We ran DFT (r2SCAN) on a (100) slab of rock salt NbC and found that its electron work function is 3.6 eV. When NbC (Fm-3m) is measured, the work function is 4.02 eV (298 K).